Computed values

compound, space group, case, theory, remark, result
CoSi2Ta2(31-1) slab, #12, -, r²SCAN, "on (31−1), next to Ta", r2SCAN E_act for H2O_ads dissociation 0.40 eV; dissociative chemisorption energy of H2O with fragments on neighbouring sites at the r²SCAN level -2.44 eV; H2O dissociation TS energy (r2SCAN) -0.567 eV
La5RhSb2(011) slab, #62, -, r²SCAN, "on (011), O next to La, H to La and Rh", r2SCAN E_act for H2O_ads dissociation 0.04 eV; dissociative chemisorption energy of H2O with fragments on neighbouring sites at the r²SCAN level -2.28 eV
Nb4Ru(11-20) slab, #166, -, r²SCAN, "on (11−20), O next to Nb, H to Nb and Ru", r2SCAN E_act for H2O_ads dissociation 0.31 eV; H2O dissociation TS energy (r2SCAN) -0.478 eV; dissociative chemisorption energy of H2O with fragments on neighbouring sites at the r²SCAN level -2.27 eV
In3S4, I-43m, (100) surface, r²SCAN, "on (100), O next to In, H to S", r2SCAN E_act for H2O_ads dissociation 0.88 eV; r2SCAN activation energy for H2O dissociation from the gas phase 0.34 eV; dissociative chemisorption energy of H2O with fragments on neighbouring sites at the r²SCAN level 0.28 eV; H2O dissociation TS energy (r2SCAN) 0.341 eV
B4MoTa2Ti3(012) slab, #10, -, r²SCAN, "on (012), O next to Ta and Ti, H to B and Ta", r2SCAN E_act for H2O_ads dissociation 0.11 eV; H2O dissociation TS energy (r2SCAN) -1.059 eV
LaPtSn, P-62m, (11-21) surface, r²SCAN, "on the PtSn side of (11−21), O next to La, H to La and Pt", r2SCAN E_act for H2O_ads dissociation 0.32 eV; dissociative chemisorption energy of H2O with fragments on neighbouring sites at the r²SCAN level -1.62 eV; H2O dissociation TS energy (r2SCAN) -0.566 eV
BaPdGa2Ge, I4mm, (103) surface, r²SCAN, "on the Ga side of (103), O next to Ba, H to Pd", r2SCAN E_act for H2O_ads dissociation 0.51 eV; H2O dissociation TS energy (r2SCAN) -0.272 eV
CuAu-ordered AlAs2In(112) slab, -, -, r²SCAN, "on (112), O next to Al, H to As", r2SCAN E_act for H2O_ads dissociation 0.52 eV; H2O dissociation TS energy (r2SCAN) -0.69 eV; dissociative chemisorption energy of H2O with fragments on neighbouring sites at the r²SCAN level -1.36 eV
CoPd7(114) slab, #139, -, r²SCAN, "on (114), O next to Co, H to Pd", r2SCAN E_act for H2O_ads dissociation 0.82 eV; r2SCAN activation energy for H2O dissociation from the gas phase 0.26 eV; H2O dissociation TS energy (r2SCAN) 0.261 eV
HfTiSb, I4/mmm, (001) surface, r²SCAN, "on (001), next to Hf", r2SCAN E_act for H2O_ads dissociation 0.67 eV; H2O dissociation TS energy (r2SCAN) -0.083 eV; dissociative chemisorption energy of H2O with fragments on neighbouring sites at the r²SCAN level -2.16 eV
Fe6Ga6Tb(010) slab, #71, -, r²SCAN, "on the TbGa4 side of (010), O next to Tb, H to Ga and Tb", r2SCAN E_act for H2O_ads dissociation 0.78 eV; dissociative chemisorption energy of H2O with fragments on neighbouring sites at the r²SCAN level -1.05 eV; H2O dissociation TS energy (r2SCAN) -0.193 eV
stannite Cu2Se4SnZn(001) slab, -, -, r²SCAN, "on (001), O next to Cu, H to Se", r2SCAN E_act for H2O_ads dissociation 1.92 eV; r2SCAN activation energy for H2O dissociation from the gas phase 1.54 eV; dissociative chemisorption energy of H2O with fragments on neighbouring sites at the r²SCAN level 1.38 eV; H2O dissociation TS energy (r2SCAN) 1.536 eV
Ta4FeSi, P4/mcc, (211) surface, r²SCAN, "on (211), next to Ta", r2SCAN E_act for H2O_ads dissociation 0.27 eV; H2O dissociation TS energy (r2SCAN) -0.932 eV
FeB-type GeZr(210) slab, -, -, r²SCAN, "on (210), O next to Zr, H to Ge and Zr", r2SCAN E_act for H2O_ads dissociation 0.71 eV; H2O dissociation TS energy (r2SCAN) -0.21 eV; dissociative chemisorption energy of H2O with fragments on neighbouring sites at the r²SCAN level -0.70 eV
Al2C3Ti5 MAX phase(0001) slab, -, -, r²SCAN, "on the Al side of (0001), nearest to Al", r2SCAN E_act for H2O_ads dissociation 0.48 eV; H2O dissociation TS energy (r2SCAN) -0.104 eV
LaMg3Sb3(11-23) slab, #148, -, r²SCAN, "on (11−23), O next to Mg, H to Sb", r2SCAN E_act for H2O_ads dissociation 0.77 eV; dissociative chemisorption energy of H2O with fragments on neighbouring sites at the r²SCAN level -0.16 eV; H2O dissociation TS energy (r2SCAN) -0.095 eV
BCoMo(210) slab, #62, -, r²SCAN, "on (210), O next to Mo, H to B, Co and Mo", r2SCAN E_act for H2O_ads dissociation 0.77 eV; H2O dissociation TS energy (r2SCAN) -0.19 eV; dissociative chemisorption energy of H2O with fragments on neighbouring sites at the r²SCAN level -1.37 eV
MnSn4(001) slab, #139, -, r²SCAN, "on (001), next to Sn", r2SCAN E_act for H2O_ads dissociation 0.97 eV; r2SCAN activation energy for H2O dissociation from the gas phase 0.84 eV; H2O dissociation TS energy (r2SCAN) 0.839 eV
LiMnZn6, P4/mmm, (112) surface, r²SCAN, "on (112), O nearest to Li and Zn, H to Zn", r2SCAN E_act for H2O_ads dissociation 0.97 eV; r2SCAN activation energy for H2O dissociation from the gas phase 0.42 eV; H2O dissociation TS energy (r2SCAN) 0.415 eV
Sc6CoRu5, Immm, (011) surface, r²SCAN, "on (011), O next to Sc, H to Co and Sc", r2SCAN E_act for H2O_ads dissociation 0.19 eV; H2O dissociation TS energy (r2SCAN) -0.829 eV
HfN2Zr(10-14) slab, #166, -, r²SCAN, "on (10−14), O next to Zr, H to N and Zr", r2SCAN E_act for H2O_ads dissociation 0.24 eV; H2O dissociation TS energy (r2SCAN) -0.46 eV
C2HfNb(10-14) slab, #166, -, r²SCAN, "on (10−14), O next to Hf, H to C and Hf", r2SCAN E_act for H2O_ads dissociation 0.36 eV; H2O dissociation TS energy (r2SCAN) -0.399 eV
AsSc3Te3(001) slab, #11, -, r²SCAN, "on (001), O next to Sc, H to Sc and Te", r2SCAN E_act for H2O_ads dissociation 1.02 eV; r2SCAN activation energy for H2O dissociation from the gas phase 0.13 eV; dissociative chemisorption energy of H2O with fragments on neighbouring sites at the r²SCAN level -0.06 eV; H2O dissociation TS energy (r2SCAN) 0.134 eV
CoGa5Y(112) slab, #123, -, r²SCAN, "on (112), O next to Y, H to Ga and Y", r2SCAN E_act for H2O_ads dissociation 0.85 eV; H2O dissociation TS energy (r2SCAN) -0.005 eV; dissociative chemisorption energy of H2O with fragments on neighbouring sites at the r²SCAN level -0.88 eV